Simulation summary

Crystal & Symmetry & System & Method & Result \\
\hline
CaHf(AsO4)2 & C2/m & - & DFT (r2SCAN) & elastic constant C11 79.2 GPa; elastic constant C12 51.8 GPa; elastic constant C13 29.2 GPa; elastic constant C22 207 GPa; elastic constant C23 50.8 GPa; elastic constant C33 101 GPa \\
tetragonal Ga3AuBa2Ge4 & P-4m2 & - & DFT (r2SCAN) & average volume per atom 23 Å^3/atom \\
orthorhombic SnZr & Pnma & 119Sn Mössbauer resonance & DFT (r2SCAN) & isomer shift at Sn nuclei (CaSnO3 or SnO2 standard) 1.75 mm/s; quadrupolar splitting for Sn -0.79 mm/s; main component Vzz of the EFG tensor at Sn 8.56 ×10²¹ V/m²; (Vxx − Vyy)/Vzz at the Sn site 0.85 \\
tetragonal ZnNi3La2Ge4 & P-4m2 & - & DFT (r2SCAN) & incompressibility 112 GPa \\
hydroxylborite (Mg3BO6H3) & - & - & r2SCAN shifted to the HSE06 gap & optical absorption edge at 1 μm⁻¹ (direct transitions only) 5.66 eV; computed E_onset − Eg 0.35 eV; optical absorption edge at 10 μm⁻¹ (direct transitions only) 5.93 eV; α_dir(589 nm) 0.00 per μm; ideal solar cell efficiency for a 0.5 μm thick absorber with direct absorption only 0.0 % \\
triclinic CuAgI2Br6 & P-1 & - & r2SCAN+rVV10 & bandgap calculated with spin–orbit coupling (SOC) 0.00 eV \\
monoclinic In3AuLa3 & C2/m & - & DFT (r2SCAN) & lanthanum 5d occupation number per atom 2.0; occupied La 5d band center relative to the Fermi level -1.65 eV; lanthanum 4f occupation number per atom 0.1; occupied La 4f band center relative to the Fermi level -1.06 eV; gold 5d occupation number per atom 9.5; occupied Au 5d band center relative to the Fermi level -4.60 eV \\
trigonal ZnRaPH & P3m1 & - & r2SCAN+SOC & spin splitting of the valence band 0.00 meV; conduction-electron spin splitting 0.00 meV \\
monoclinic NiCoY2 & P2_1/m & - & DFT (r2SCAN) & yttrium 4d occupation number per atom 2.1; occupied Y 4d band center relative to the Fermi level -1.83 eV; cobalt 3d occupation number per atom 7.9; occupied Co 3d band center relative to the Fermi level -1.88 eV; nickel 3d occupation number per atom 8.9; occupied Ni 3d band center relative to the Fermi level -1.97 eV \\
monoclinic C3H7ClFN & P2_1/c & - & hybrid DFT (HSE06) & computed Eg (direct) 6.97 eV; bandgap calculated with spin–orbit coupling (SOC) 6.95 eV \\
Ca2AgZn & P4/mmm & - & DFT (r2SCAN) & average volume per atom 25 Å^3/atom \\
monoclinic Ga3RhLa2 & Cm & - & DFT (r2SCAN) & imaginary part of the interband dielectric function at 0.5 eV 77; imaginary part of the interband dielectric function at 0.75 eV 59; imaginary part of the interband dielectric function at 1 eV 39; imaginary part of the interband dielectric function at 1.25 eV 32; imaginary part of the interband dielectric function at 1.5 eV 27; imaginary part of the interband dielectric function at 2 eV 19 \\